Computed values

## rutile hafnium dioxide, uniaxially strained by -3% along [100], zero transverse strain
CHGNet 0.3.0 (machine-learned potential) results
energy difference ΔE with respect to the unstrained lattice: 9.316 meV/atom
uniaxial stress (tension positive): -7.989 GPa

## CsYHgSe3 (#63), +1% isotropic strain within the (001) plane
PET-OMat-S (machine-learned potential) results
energy difference ΔE with respect to the unstrained lattice: 0.934 meV/atom
average in-plane stress (tensile positive): 0.455 GPa